Simulation summary

## the reaction SiH3Cl* → SiH2Cl* + H* on Si-terminated CoSi2(111) precovered with 16.1 Si per nm², 1.12 nm² cell
optB88-vdW//rev-vdW-DF2 results
remark: the same calculation in rev-vdW-DF2 missed its lab check on clean surfaces' barriers; DFT didn't follow the whole path
activation barrier from the adsorbed reactant: 0.66 eV
reverse activation barrier from the separately adsorbed products: 1.50 eV
energy of the transition state relative to the gas-phase reactant: 0.32 eV

## pristine rhodium (111) substrate, Si atom (bonded to 4 O) of intact adsorbed Si(OEt)4, at a coverage of 1.01/nm²
PBEsol ΔSCF on r2SCAN+rVV10 geometries results
remark: not checked against measurements; the hole is probably overscreened in this small cell
core-level Si 2p3/2 binding-energy shift (relative to Si bonded to 4 O in gaseous Si(OEt)4, after adding the adsorbate-free surface's work function): 0.84 eV

## the reactant complex of the gas-phase oxidative addition Rh(EtCp)(CO) + NH3 → RhH(EtCp)(NH2)(CO), singlet
PBE0-D3(BJ)//ωB97X-D3(BJ) results
remark: not checked against measurements
enthalpy at 298 K relative to the separated reactants: -124.9 kJ/mol

## aqueous cleavage of the Si-C bond of Si(OH)2-CH2 in the ring Si(OH)2CH2(SiH2CH2)2 (a cluster model of SiC or SiCO) by F⁻, 3 additional explicit H₂O, etchant at 1 mol L⁻¹, associative reaction path
ωB97M-V/SMD//B3LYP-D4 results
remark: this method missed its lab check
gas-phase electronic part of the Gibbs energy barrier at 25 °C: -41.9 kJ/mol
continuum solvation part of the Gibbs energy barrier at 25 °C: 120.1 kJ/mol
zero-point part of the Gibbs energy barrier at 25 °C: 7.5 kJ/mol
thermal enthalpy part of the Gibbs energy barrier at 25 °C: -3.4 kJ/mol
entropic (-TΔS) part of the Gibbs energy barrier at 25 °C: 62.9 kJ/mol

## adsorbate-free Si(001)-(2×1) with one P atom immediately below the reaction site, reaction SiH3CH3(g) → SiH2CH3* + H* (dissociative adsorption) at the two atoms of one dimer (bare Si and bare Si), surface cell area 2.36 nm²
transition-state theory on RPBE//r2SCAN+rVV10 results
remark: r2SCAN+rVV10 missed its lab check on barriers
log10 of the rate of crossing the barrier in s⁻¹ (from the gas at 1 Torr, per free site, 400 °C): -1.6
log10 of the rate of crossing the barrier in s⁻¹ (from the gas at 1 Torr, per free site, 600 °C): -0.8
log10 of the rate of crossing the barrier in s⁻¹ (from the gas at 1 Torr, per free site, 800 °C): -0.3
log10 of the rate of crossing the barrier in s⁻¹ (from the gas at 1 Torr, per free site, 1000 °C): 0.1

## single Zn_Mo defect on a site 4.0 Å under the stepped (321) surface of Mo
r2SCAN+rVV10 on rescaled rev-vdW-DF2 geometries results
remark: the same calculation in rev-vdW-DF2 missed its lab check on pure metals
substitution energy (Zn taken from solid Zn, Mo returned to solid Mo): 0.54 eV

## bromellite (BeO), point defect Vac(Be), ground-state configuration in each charge state
hybrid DFT (HSE06) results
remark: not checked against measurements
transition level above valence band (0/-1): 1.80 eV
pressure coefficient of the transition level's height above the valence band (0/-1): 5 meV/GPa
pressure coefficient of the transition level's depth below the conduction band (0/-1): 45 meV/GPa

## methylated amorphous SiO2 (a model of SiOCH), with 2.8 Si-CH3 and 1.4 OH per nm², carrying the product of Ru(chd)(CO)3 → Ru(chd)(CO)2* + CO, reaction Ru(chd)(CO)2* + H2 → Ru(chd)(CO)2(H2) (which leaves the surface), 1.45 nm² surface unit cell, gas-phase pressure of 10 Pa
transition-state theory on ωB97M-V//r2SCAN+rVV10 results
remark: not checked against measurements; one patch of a glass that a learned potential made; the slab may have a lower form
Arrhenius activation energy of the reaction from the adsorbed state (250 °C): 0.40 eV
log10 of the rate constant of the reaction from the adsorbed state in s⁻¹ (250 °C): 8.2
log10 of the reverse rate constant in s⁻¹ (250 °C): 8.1
log10 of the reaction probability per collision (250 °C): -3.9

## amorphous Ga-Zn oxide (Ga:Zn = 5:1), O atom (bonded to 2 Ga and 1 Zn; 3.95 Å from the defect) at interstitial H (charge +1; as a hydroxyl; nearest metals Ga at 2.5 Å, Ga at 2.5 Å, Zn at 2.5 Å, Zn at 2.5 Å and Ga at 2.6 Å)
LAK on r2SCAN geometries results
remark: such values missed their lab check; a learned potential made the glass; includes a lasting rearrangement of the glass
quadrupole coupling C_Q of ¹⁷O: 5.07 MHz

## gas-phase DEA reaction La(SiH3)Cl2 + e⁻ → La(SiH3)Cl⁻ + Cl
r2SCAN-D4//ωB97X-D3(BJ) results
remark: not checked against measurements
thermochemical threshold energy at 0 K: 3.95 eV

## cubic BAs, point defect Vac(B), total magnetic moment 3 μB for q = 0 and 2 μB for q = -1
r2SCAN + one-dimensional multiphonon theory with HSE06 coupling results
remark: the spin is unsure; from an extrapolated curve; other routes probably dominate; such values missed their lab check badly, and real capture can be far faster
direct multiphonon capture cross-section at 300 K (hole capture at charge -1): 1.5e-16 cm²

## electron-impact fragmentation of SiOClBr gas into the cation SiClBr⁺ and the atomic anion O⁻
CCSD(T)//ωB97X-D3(BJ) results
remark: not checked against measurements
thermochemical threshold energy at 0 K: 13.50 eV

## Si-I, point defect Mn(Si), charge -1, spin 2, about Cs symmetry, nucleus: Si with 3 Si at 2.33 Å and 1 Mn at 2.43 Å, 2.43 Å from the atom with the most spin
DD-PBE0 on HSE06 geometries results
remark: may be spin-contaminated; the isotropic part lacks core polarization
isotropic ²⁹Si hyperfine coupling a: 15.3 MHz
axial ²⁹Si hyperfine coupling b (A∥ = a + 2b): -0.94 MHz

## amorphous In-Ga-Zn oxide (In:Ga:Zn = 1:3:6), Ga atom (bonded to 4 O; 3.94 Å from the defect) at an O vacancy holding two H (charge 0; as two H on metals; the missing O was bonded to 1 Ga and 3 Zn; nearest metals Ga at 1.9 Å, Zn at 2.0 Å, Zn at 2.0 Å, Zn at 2.3 Å and Ga at 3.4 Å)
DFT (r2SCAN) results
remark: such values missed their lab check; a learned potential made the glass
quadrupole coupling C_Q of ⁷¹Ga: 17.5 MHz
field-gradient asymmetry η: 0.70

## lead interstitial in hydrogenated SiCN glass, 39 at.% hydrogen, q = +2 e, Fermi level in mid-gap, arithmetic mean over the global-minimum sites of the cells
r2SCAN+rVV10 on r2SCAN geometries results
remark: not checked against measurements; the glass is a bond-switching model; the glass settled further in some cells
solution energy (against bulk Pb): 3.15 eV
solution energy (against a free Pb atom): 0.05 eV

## a (100) superlattice of rutile TiO2 and HfO2, 1 and 3 cation planes in turn, stress-free, space group P2, the ideal rutile cell's axes
DFT (LDA) results
remark: the same calculation in r2SCAN+rVV10 missed its lab check; undoped rutile TiO2 comes out much too soft
soft-mode frequency along a: 188 cm-1
soft-mode frequency along b: 197 cm-1
soft-mode frequency along c: 317 cm-1
soft-mode share of the ionic permittivity along a: 0.13
soft-mode share of the ionic permittivity along b: 0.53
soft-mode share of the ionic permittivity along c: 0.86

## single gas-phase pair of neutral Si and Ge atoms, lowest state found, φ defined by V(r) = (Z_1Z_2e²/4πε_0r)φ(r)
scalar-relativistic r2SCAN results
remark: not checked against measurements
screening function (0.2 Å apart): 0.264
screening function (0.25 Å apart): 0.207
screening function (0.3 Å apart): 0.162
screening function (0.35 Å apart): 0.127
screening function (0.4 Å apart): 0.102
screening function (0.45 Å apart): 0.0830

## amorphous InGaZnO4 of low density (5.53 g/cm³), In atom (with a share of the trapped electrons; neighbours O at 2.13, 2.23 and 2.30 Å; nearest metal Zn at 2.82 Å; 4.48 Å from the defect) at interstitial H (charge -1; as a hydroxyl; nearest metals Zn at 2.3 Å, Zn at 2.4 Å, Ga at 3.0 Å, In at 3.0 Å and Zn at 3.0 Å)
HSE06 on r2SCAN geometries results
remark: such values missed their lab check, which had only other elements; a learned potential made the glass; metals trap two of the electrons, and in HSE06 such forms are almost never as stable as charge +1; includes a lasting rearrangement of the glass; the sign means little, as η is near 1
quadrupole coupling C_Q of ¹¹⁵In: -333 MHz
field-gradient asymmetry η: 0.92

## TiN (100), bare, reaction [C5H7O2]* + WCl5 → Cl* + [C5H7O2]WCl4* at a full inhibitor layer of acetylacetone (enol) (bound by Hacac → C5H7O2* + ½ H2; 3.4 per nm²), 1.78 nm² surface unit cell
r2SCAN+rVV10 results
remark: not checked against measurements; other bonds change too
reaction energy (from the separated reactants to the adsorbed products): -1.20 eV

## SrCu2Si2 (I4/mmm), monocrystalline with (001) top facet, current flow along [100], zero surface specularity
r2SCAN + a Boltzmann size-effect model results
remark: not checked against measurements; its bulk resistivity comes from a calculation that missed its lab check
square-wire resistivity at 295 K (5 nm wide): 42.5 μΩ cm
square-wire resistivity at 295 K (10 nm wide): 26.6 μΩ cm
square-wire resistivity at 295 K (20 nm wide): 18.6 μΩ cm

## gas-phase dissociation Ir(allyl)(CO)3 → Ir(allyl)(CO)2 + CO
PBE0-D3(BJ)//ωB97X-D3(BJ) results
remark: not checked against measurements
bond dissociation energy at 0 K: 0.96 eV

## InP (F-43m), intrinsic stacking fault on (111)
DFT (r2SCAN) results
expansion normal to the fault: 0.017 Å
step in an electron's potential energy across the fault (going towards the cation face): 0.030 eV

## ZrCp(NMe2)3 adsorbed on hydroxylated hexagonal La2O3(0001), with 10.0 OH per nm², adsorbed as the whole molecule, 0.83 per square nanometre
r2SCAN+rVV10 in VASP results
remark: not checked against measurements; one of several forms of this termination; the surface is metastable, as it has a lower form
adsorption energy (negative if bound): -1.35 eV

## β-Si3N4, nearest-neighbor Ge(Si)–Vac(N) pair, N sublattice position coordinated by 3 Si atoms, mean separation 1.73 Å, total spin magnetization 0 μB (charge state +3), 1 μB (charge state +2)
DFT (r2SCAN) results
remark: one charge is never the lowest (negative U); one charge would lose its carrier to a band
mass-weighted displacement ΔQ between the charge states (+3/+2): 6.44 amu^½ Å
largest displacement of an atom between the charge states (+3/+2): 0.72 Å

## gas-phase dissociative ionization e⁻ + Hhfac → CF3C(OH)CHCO + CF3⁺ + 2 e⁻, parent molecule: hexafluoroacetylacetone (enol)
B2GP-PLYP-D3(BJ)//ωB97X-D3(BJ) results
remark: this method's mean absolute error is over its lab check's limit
thermochemical threshold energy at 0 K: 12.71 eV

## gaseous Rh(allyl)3, name: tris(allyl)rhodium
ωB97M-V//ωB97X-D3(BJ) results
C 2p share of the extra electron's orbital in the rearranged anion: 54 %
Rh 4d share of the extra electron's orbital in the rearranged anion: 37 %
root-mean-square radius of the extra electron's orbital in the rearranged anion: 2.2 Å

## transition state in the aqueous cleavage of the Y-O bond of Y(OH)F(H2O)-OY(OH)2(H2O) (a cluster model of Y2O3) by OH⁻, 3 further explicit waters, etchant at 1 mol/L, hydrolysis; at this point: Y-O breaks
B3LYP-D4/C-PCM results
Y-O distance (bond to the leaving group): 3.245 Å
magnitude of the imaginary frequency: 112 cm-1

## gas-phase protolysis Ni(CH2CHCH2)Cp + HCl → NiCpCl + CH3CHCH2
ωB97M-V//ωB97X-D3(BJ) results
remark: this method missed its lab check on activation energies; a lower saddle may exist
activation enthalpy at 298 K (from separated reactants, singlet path): 83.7 kJ/mol

## SF4 adsorbed on the clean C54 TiSi2(001) surface, coverage 0.64 per nm², reacted: split into S (on Si and Ti), 3 × F (on Ti) and F (on Si and Ti), 4 S-F bonds opened
rev-vdW-DF2 results
remark: not checked against measurements; the thin slab distorts; the surface is metastable, as it has a lower form
reactive adsorption energy from the gas (negative if exothermic): -11.91 eV

## amorphous phase of In-Ga-Zn-O with 4:2:3 cation stoichiometry, O atom (bonded to 2 In and 1 Ga; 2.24 Å from the defect) at interstitial H (charge -1; as H on metal; nearest metals In at 1.8 Å, In at 2.0 Å, Ga at 2.1 Å, In at 2.6 Å and In at 3.5 Å)
DFT (r2SCAN) results
remark: such values missed their lab check; a learned potential made the glass; usually not the lowest form at this charge
quadrupole coupling C_Q of ¹⁷O: 5.86 MHz
field-gradient asymmetry η: 0.20

## zinc-blende CdS (F-43m), Sb on Cd's site, in the growth that favours it most, with chemical potentials relative to the elements of 0 eV for Sb and -1.11 eV for Cd
r2SCAN with HSE06 band edges + a hydrogenic model with r2SCAN's band mass results
remark: not checked against measurements
formation energy with Fermi level at valence band top (charge 0): 1.76 eV

## InGaZnO4:Hf (R3m, 25% substitution on the Ga site, [Hf] = 3.1×10²¹ cm⁻³), non-SOC calculation, crystal with distinct Ga and Zn layers, ordered array of charge-neutral dopants, undoped lattice constants from r2SCAN
LAK on r2SCAN geometries results
remark: the same calculation in HSE06 missed its lab check
rise of the absorption edge (undoped host with as many electrons in rigid bands): 1.960 eV
optical effective mass (undoped host with as many electrons in rigid bands): 0.646 m_e
unscreened plasma energy (undoped host with as many electrons in rigid bands): 2.56 eV